Simulation summary

With TASK, we obtain for an O vacancy near the interface of SiO2 on Si3N4 (in the amorphous Si3N4, 0.2 Å away from interface 1) (remark: one site in one model; one charge is only metastable; the defect moves or rebonds away from this site; the same calculation in HSE06 missed its lab check) a trap energy ET − EV for the +1/0 transition, with respect to the a-Si3N4 valence band of -1.13 eV.